Formula, Space group, Theory, Density of electronic states g(E) within roughly 0.2 eV on either side of the Fermi level [states/eV per atom]
Mo4Ta, "Fmmm, no. 69", LDA, 0.534